crystal & case & method & remark & integrated s spin density within the atom's PAW sphere [electrons] & p-electron spin moment of the atom within its PAW sphere [electrons] & atomic d spin population ρ_d within the PAW radius [electrons] \\
\hline
a-InGaZnO4 & In atom (neighbours O at 2.12, 2.16, 2.17, 2.25, 2.38 and 2.39 Å; nearest metal Zn at 3.20 Å; 4.92 Å from the defect) at an O vacancy (charge +1; the missing O was bonded to 1 Ga and 3 Zn; nearest metals Zn at 1.8 Å, Zn at 1.9 Å, Zn at 2.6 Å, Ga at 3.0 Å and In at 3.4 Å) & r²SCAN & a learned potential made the glass; this form is never the stable one in HSE06 & 0.002 & 0.000 & 0.000 \\